First-principles data

| Compound | Space group | Case | Functional | Remark | Formation energy from the elements [eV/atom] |
|---|---|---|---|---|---|
| PoGa$_{2}$Se$_{4}$ | I4/m | - | mBEEF | - | -0.46 |
| LaNiBN | P4/nmm | - | DFT-PBEsol | - | -1.05 |
| In$_{2}$Ga$_{4}$P$_{5}$As | P3m1 | - | DFT (LDA) | - | -0.31 |
| Pd5NiGeSi2 | Amm2 | - | MACE-MPA-0 (machine-learned potential) | - | -0.59 |
| Ru$_{6}$Ta$_{5}$MoNi$_{4}$ intermetallic | Fmm2 | - | DFT-PBEsol | - | -0.04 |
| Sb$_{2}$SeTe$_{2}$ | P2/m | ultrathin sheet, 1 layer | r²SCAN+D3(BJ)-ATM+SOC | doubtful: it includes the strain energy of another functional's geometry | -0.10 |
| Y$_{3}$NiIn$_{3}$Sn$_{2}$ intermetallic | P$\bar{6}$2m | - | DFT-r2SCAN | - | -0.65 |
| Pt$_{5}$Cu$_{3}$ intermetallic | R$\bar{3}$m | - | optB88-vdW | - | -0.15 |
| Sc4AgIn2Ga | R-3m | - | WC | doubtful: it includes the strain energy of another functional's geometry | -0.47 |
| Zr$_{4}$SeS$_{3}$ | I4mm | - | SOGGA | - | -1.53 |
| strontium nickel fluoride SrNiF$_{6}$ | R$\bar{3}$m | - | DFT-HSE06 | - | -2.58 |
| NbCu2Zn3 | P4/mmm | - | MACE-MPA-0 (machine-learned potential) | doubtful: it relaxed to a cell whose proportions differ from the given one's by over 8% | -0.10 |